crystal	system	theory	remark	result
monoclinic O2Zr	vacancy on the Zr sublattice, charge -4	GGA-PBEsol	a lower structure may have been missed; this charge state may not be the stable one	shortest vacancy–O distance 2.15 angstrom; vacancy–O distance (2nd nearest O atom) 2.19 angstrom; distance from the vacancy to the 3rd nearest O atom 2.34 angstrom; distance from the vacancy site to the 4th closest O atom 2.40 angstrom; distance from the vacancy to the 5th to 6th nearest O atoms 2.42 angstrom; distance from the vacancy site to the 7th closest O atom 2.46 angstrom
m-HfO2	vacancy on the Hf sublattice, charge -4	HSE06	a lower structure may have been missed; this charge state may not be the stable one	shortest vacancy–O distance 2.13 angstrom; vacancy–O distance (2nd nearest O atom) 2.17 angstrom; distance of the 3rd through 4th nearest oxygen atoms from the vacant lattice site 2.33 angstrom; distance from the vacancy to the 5th to 6th nearest O atoms 2.42 angstrom; distance from the vacancy site to the 7th closest O atom 2.47 angstrom